{"compound": "Zn2Be3Te5", "space_group": "P21", "system": "(20-1) surface", "method": "r2SCAN meta-GGA", "surface energy [J/m²]": 0.34}
{"compound": "Ta₉N₄ (011̄2)", "space_group": "R3̄m, No. 166", "method": "r2SCAN meta-GGA", "surface energy [J/m²]": 2.96}
{"compound": "Sc₂W₅B₇ (011)", "space_group": "Cmcm, No. 63", "method": "r2SCAN meta-GGA", "surface energy [J/m²]": 3.20}
{"compound": "CoAl₇O₁₂ (32̄1̄2)", "space_group": "R3̄, No. 148", "system": "treated as non-magnetic", "method": "r2SCAN meta-GGA", "surface energy [J/m²]": 2.10}
{"compound": "Y₃Ag₂Al₇ (022̄1)", "space_group": "R3̄m, No. 166", "method": "r2SCAN meta-GGA", "surface energy [J/m²]": 1.30}
{"compound": "SmCu₂Si₂ (112)", "space_group": "I4/mmm, No. 139", "method": "r2SCAN meta-GGA", "surface energy [J/m²]": 1.54}
{"compound": "ordered Sc₁.₅Al₀.₅N (101̄0)", "space_group": "P6₃/mmc, No. 194", "method": "r2SCAN meta-GGA", "surface energy [J/m²]": 1.38}
{"compound": "Bi₃B₄Br₅ (1̄11)", "space_group": "P1, No. 1", "method": "r2SCAN+rVV10", "remark": "may be polar", "surface energy [J/m²]": 0.25}
{"compound": "Rb₂Au (011̄3)", "space_group": "P3̄m1, No. 164", "method": "r2SCAN+rVV10", "surface energy [J/m²]": 0.16}
{"compound": "Zn3SbTe2", "space_group": "Cmc21", "system": "(110) surface", "method": "r2SCAN+rVV10", "surface energy [J/m²]": 0.37}
{"compound": "CaCoAlO₄ (110)", "space_group": "Pnma, No. 62", "system": "treated as non-magnetic", "method": "r2SCAN meta-GGA", "surface energy [J/m²]": 2.01}
{"compound": "Ti₆AlSnO (011)", "space_group": "Pmn2₁, No. 31", "method": "r2SCAN meta-GGA", "surface energy [J/m²]": 1.86}
{"compound": "anti-Ruddlesden-Popper Sr₄P₂O (101)", "space_group": "I4/mmm, No. 139", "method": "r2SCAN+rVV10", "surface energy [J/m²]": 0.76}
{"compound": "In2Ta4O11", "space_group": "R-3c", "system": "(11-20) surface", "method": "r2SCAN meta-GGA", "surface energy [J/m²]": 0.79}
{"compound": "LaZr₃N₅ (132)", "space_group": "Cmcm, No. 63", "method": "r2SCAN meta-GGA", "surface energy [J/m²]": 1.42}
{"compound": "Zr₃Ti₃W₄Se₆S₁₄ (0001)", "space_group": "P3, No. 143", "method": "r2SCAN+rVV10", "surface energy [J/m²]": 0.15}